DFT results

With HSE06, we obtain for Al on Ge's site in rutile GeO2 (space group P42/mnm) (charge 0, spin 1/2, about Cs symmetry, nucleus: Ge with 6 O at 1.83 to 1.98 Å, 1.98 Å from the atom with the most spin) (remark: the isotropic part lacks core polarization) a ⁷³Ge hyperfine principal value A_1 (ordered by increasing magnitude) of 6.22 MHz, a ⁷³Ge hyperfine principal value A_2 (ordered by magnitude) of 6.57 MHz and a ⁷³Ge principal hyperfine coupling constant (largest in magnitude) of 7.19 MHz.

Calculations on a Si vacancy (V_Si) in zinc-blende Si₀.₅Ge₀.₅ (space group F-43m, no. 216) (an ordered alloy, charge +1, spin 1/2, about C3v symmetry, nucleus: Ge with 3 Si at 2.40 to 2.42 Å, 3.78 Å from the atom with the most spin, mean of 3 alike) with HSE06 (remark: sensitive to the k-mesh; rough, as it's sensitive to the k-mesh; the isotropic part lacks core polarization) yield a ⁷³Ge hyperfine principal value A_1 (ordered by increasing magnitude) of -19.4 MHz, a ⁷³Ge hyperfine principal value A_2 (ordered by magnitude) of -19.9 MHz and a ⁷³Ge principal hyperfine coupling constant (largest in magnitude) of -25.6 MHz.

Calculations on the vacancy (V_Ge) in diamond-cubic Ge (at the measured lattice, charge -3, spin 1/2, about C1 symmetry, nucleus: Ge with 4 Ge at 2.45 to 2.48 Å, 7.53 Å from the atom with the most spin) with HSE06 (remark: probably depends on the cell's size; sensitive to the k-mesh; the isotropic part lacks core polarization) yield a ⁷³Ge hyperfine principal value A_1 (ordered by increasing magnitude) of -6.28 MHz, a ⁷³Ge hyperfine principal value A_2 (ordered by magnitude) of -6.54 MHz and a ⁷³Ge principal hyperfine coupling constant (largest in magnitude) of -12.2 MHz.